Calculated properties

1. AlH2Cl(a) → AlH2(a) + Cl(a) on the Mo(110) facet: r2SCAN+rVV10//rev-vdW-DF2 (remark: the same calculation in rev-vdW-DF2 missed its lab check; no saddle, as the path falls straight to the products) E_a along the proposed path (from the adsorbed reactant) 0.02 eV, highest energy on the proposed pathway, relative to the vapour-phase reactant -3.43 eV
2. Al3Hf (space group I4/mmm, no. 139), N at an interstitial site (N_i), D0_22 structure: DFT (r2SCAN) relaxation volume in a 256-site supercell 6.4 Å^3, minimum interatomic distance between the defect atom and Al 1.99 Å, net atomic charge of the N defect atom from Bader analysis -2.44 e
3. gaseous YHCl2, name: dichlorohydridoyttrium: ωB97X-D3(BJ) Hirshfeld partial charge on yttrium 0.86 e, Hirshfeld partial charge on hydrogen -0.25 e, Hirshfeld atomic charge of each Cl -0.30 e
4. Ir (space group Fm-3m, no. 225), Si replacing Ir at the coherent twin interface with (111) twin plane: RPBE on r2SCAN geometries (remark: not checked against measurements) segregation energy at the site closest to the fault plane (negative = bound) -0.093 eV, segregation energy at the lowest-energy site near the fault (negative = bound) -0.099 eV
5. Mg-Hf co-doped wurtzite GaN with 8.33% Mg and 8.33% Hf on the cation sites, (0001) growth plane, 0% biaxial strain, one quasi-random Ga40Mg4Hf4N48 simulation cell, free of domain walls: DFT (LDA) (remark: not checked against measurements) piezoelectric constant e33 1.30 C/m², piezoelectric constant e31 -0.53 C/m², piezoelectric constant e15 -0.31 C/m², effective thin-film piezoelectric coefficient e31,f -0.97 C/m²
6. α-AlF3(01-12) with one added AlF3 unit, reaction Al* + pyridine(g) → Al(py)* (py = pyridine) at the added Al atom (originally bonded to 5 F), 1.92 nm² cell: RPBE//r2SCAN+rVV10 (remark: not checked against measurements; a state may be metastable) reaction energy of ligand uptake -0.27 eV
7. anion dissociation (Si(SiCl3)Cl⁻ → Si(SiCl3) + Cl⁻, gas phase): ωB97M-V//ωB97X-D3(BJ) (remark: not checked against measurements) energy change on dissociation at 0 K 2.93 eV
8. Si, H–Pd complex (H_i–Pd_Si), charge +1, Cs symmetry, local vibrational mode: the highest of 2, mainly a stretch of Pd-H: DFT (r2SCAN) fraction of the mode's kinetic energy localized on the defect's H atom 0.99, tilt of the defect H atom's oscillation direction away from ⟨111⟩ 9 °